At the r2SCAN+rVV10 level, the etch step NF3(g) → 2 F (each on 1 Sn) + NF (on 1 O) (NF3 breaking its N-F bond) on bare rutile SnO2(110) (1.29 nm² cell) (remark: not checked against measurements; sensitive to the slab's thickness) shows an activation energy Ea with respect to the adsorbed reactant state of 0.09 eV, a relative TS energy (separated reactants = 0) of -0.42 eV, a back-reaction barrier of 3.23 eV and an overall reaction barrier, taken as the greatest climb from any state to one after it of 0.09 eV.

At the rev-vdW-DF2 level, an ordered monolayer of the thiol C6H6S (R-SH → RS* + H*, R = phenyl, H* on a surface anion) on bare m-ZrO2(001) surface (Γ = 2.48 molecules nm⁻², 2/cell) (remark: this kind of calculation missed its lab check; such changes were mostly too negative; the surface may rebuild to a lower form) shows a coating-induced vacuum level shift without band bending of -0.75 eV.

At the r2SCAN+rVV10 level, polar orthorhombic (Pca21) HfO2 with Lu on 6.25% of the cation sites and compensating vacancies on 1.56% of the O sites ((111) film at 0% biaxial strain, one quasi-random Hf30Lu2O63 cell, uniform polarization reversal through the tetragonal structure) (remark: this method missed its lab check; real films switch at far lower fields) shows an ideal coercive field from the steepest point of the switching energy profile, forward of 15.2 MV/cm and an Ec (intrinsic, max. path slope, backward) of 14.6 MV/cm.

According to r2SCAN with HSE06 band edges, the Rh_Ta defect in Ta3N5 (Cmcm) (8f Wyckoff site, 6 N neighbours, mean distance 2.09 Å) (remark: less sure for a partly filled d or f shell; a charge may not be stable) has an E(4+/5+) - E_VBM of 0.35 eV, an E_CBM - E(4+/5+) of 1.92 eV, an E(3+/4+) - E_VBM of 0.55 eV, an E_CBM - E(3+/4+) of 1.72 eV, an E(2+/3+) - E_VBM of 0.68 eV and an E_CBM - E(2+/3+) of 1.59 eV.

At the RPBE//r2SCAN+rVV10 level, the removal of one surface atom as Zr(g) on initially bare ZrN(100), after replacing 1.2 N per nm² by 2 O each (0.84 nm² cell) (remark: not checked against measurements; an upper bound) shows a lowest-energy removal cost among the sites examined, any ligands taken off the surface of 7.57 eV.

At the harmonic transition-state theory on rev-vdW-DF2 level, H loss from SiH2I* to give SiHI* and H* on the Si-terminated (210) facet of HfSi (axis convention b < c < a) (remark: this method missed its lab check on barriers; the barrier may be far too high, as the path may not begin at the reactant's lowest pose) shows a log10 of the forward rate coefficient in s⁻¹ at 200 °C of 8.7, a log10 of the forward rate coefficient in s⁻¹ at 300 °C of 9.5, a log10 of the forward rate coefficient in s⁻¹ at 400 °C of 10.0 and a base-10 logarithm of the per-site reverse rate constant in s⁻¹ at 300 °C and unit coverages of 9.8.

At the r2SCAN ΔSCF on r2SCAN+rVV10 geometries level, an N atom (bonded to 2 C and Hf; one of 2 alike) of intact adsorbed HfCp(NMe2)3 on bare (110) face of InP (adsorbed at an areal density of 0.68/nm²) (remark: not checked against measurements) shows a nitrogen 1s core-electron binding-energy shift relative to N bonded to 2 C and Hf in gaseous HfCp(NMe2)3, averaged over 3 such atoms of 0.44 eV, an initial-state contribution to the N 1s core-level binding-energy shift relative to N bonded to 2 C and Hf in gaseous HfCp(NMe2)3, averaged over 3 such atoms of 1.46 eV and a core-hole screening contribution to the nitrogen 1s shift relative to N bonded to 2 C and Hf in gaseous HfCp(NMe2)3, mean of 3 such atoms of -1.02 eV.

At the DD-r2SCAN + one-dimensional multiphonon theory with HSE06 coupling level, a F_C-V_C pair in 4H-SiC (on two quasi-cubic C lattice sites, total spin moment 0 μB in the +3 charge state and 1 μB in the +2 charge state, a metastable rather than ground state in the +3 charge state) (remark: from an extrapolated curve; other routes probably dominate; such values missed their lab check badly, and real capture can be far faster) shows a direct non-radiative multiphonon capture cross-section for electrons at 300 K, defect initially in charge state +3 of 2.2e-24 cm².

According to r2SCAN+rVV10, the band of the bend of OH bonded to two Al (the highest in wavenumber of 3 such; one mode per cell) at the reacting site after the step O-SiMe3* + TiCl4 → O-TiCl3* + SiMe3Cl (earlier: SiMe3(NMe2) binds at O-H and loses NMe2 as HNMe2) on hydroxylated α-Al2O3(0001) surface with 15.3 bridging OH groups per nm² (in-plane cell area of 1.4 nm²) (remark: such values missed their lab check in r2SCAN+rVV10; the product may have lower forms) has a harm. freq. of 952 1/cm and a harmonic frequency ω of the deuterated analog (D for H) of 731 1/cm.

According to r2SCAN+rVV10, an individual manganese adatom on the surface of monolayer 1T-SnS2 (remark: this method missed its lab check on metal adatoms) has an adsorption energy relative to the free atom (negative = bound) of -3.290 eV.

At the DFT-r2SCAN level, a Mg_Si-V_O pair in alpha-quartz SiO2 (M_tot = 1 μ_B at q = -1, M_tot = 0 μ_B at q = -2, metastable state at q = -2) (remark: such values missed their lab check) shows a relaxation energy in charge state -1, from the equilibrium geometry of charge state -2 of 1.57 eV, a Huang–Rhys S of the final charge state -1 after a vertical transition at the geometry of charge state -2 of 40, a 1D effective phonon energy ħΩ, charge -1, -1/-2 CCD of 33 meV, a relaxation energy in charge state -2, from the equilibrium geometry of charge state -1 of 1.82 eV, a Huang–Rhys S of the final charge state -2 after a vertical transition at the geometry of charge state -1 of 36 and a 1D effective phonon energy ħΩ, charge -2, -1/-2 CCD of 44 meV.

At the harmonic transition-state theory on RPBE//rev-vdW-DF2 level, the elementary step CH3CH2I* → C2H5* + I* on F-covered Mo(110) with 10.7 preadsorbed F atoms per nm² (in-plane cell area 1.12 nm²) (remark: the layer rearranges into a higher form than its reference, and a lower one may exist; the layer has a lower arrangement that the search missed; further bonds break past the saddle) shows a base-10 logarithm of the per-site reverse rate constant in s⁻¹ at 300 °C and unit coverages of 0.1.